PET-OMAD-S (machine-learned potential) gives GaIn₂PSb₂ (I4̄m2) (+2% strain applied along the [001] axis) a lowest zone-centre optic mode frequency (negative when imaginary) of 45.96 cm-1. BLYP predicts that cubic diamond (carbon) has a calculated E_g (direct) of 5.627 eV. Measurements on it find a smallest direct gap of 7.3 eV (diamond). PET-OMat-S (machine-learned potential) gives Cs4SnGeCl12 (R-3m) a K_0 of 9 GPa. revPBE predicts that AlGaYN₃ (Imm2) (lattice parameters set to InGaAlN₃ values) has an electron effective mass of 0.20 m_0.